Calculated properties

compound & space group & case & theory & result \\
\hline
Ta3AlB8 & P6/mmm, no. 191 & - & MACE-MPA-0 (machine-learned potential) & formation energy from the elements -0.52 eV atom⁻¹ \\
HfZrCu & P4/mmm, no. 123 & - & r2SCAN & ρph(300 K) in the ab plane 31.16 μΩ-cm; c-axis resistivity due to electron-phonon scattering at room temperature 48.18 μΩ-cm; electron-phonon coupling strength λ 0.329; mean free path of electrons at room temperature 6.271 nm \\
Ba3SrNb2O9 & P-3m1, no. 164 & +3% uniaxial strain parallel to [11-20] & evGW0@r2SCAN & calculated bandgap energy 4.73 eV \\
Au2HgSiS4 & I-42m, no. 121 & - & HISS+SOC & calculated bandgap energy 1.13 eV \\